DFT results

gaseous RhCp(PF3), name: (cyclopentadienyl)(trifluorophosphine)rhodium by B2GP-PLYP-D3(BJ)//ωB97X-D3(BJ) (remark: not checked against measurements; a ground state's spin is unsure) -> ionization energy without geometry relaxation 7.18 eV, ionization energy (adiabatic) 6.90 eV, electron affinity (vertical) 1.41 eV, EA_adiab 1.82 eV